We ran DD-RSH-CAM on W on Zr's site in HfZrO4 [P21] (an ordered alloy) and found that its nearest-neighbour W–O distance, charge state +2 is 1.80 Å, its off-center displacement of W (charge state +2) is 0.04 Å, its nearest-neighbour W–O distance, charge state +1 is 1.92 Å, its off-center displacement of W (charge state +1) is 0.04 Å, its nearest-neighbour W–O distance, charge state 0 is 2.03 Å and its off-center displacement of W (charge state 0) is 0.05 Å.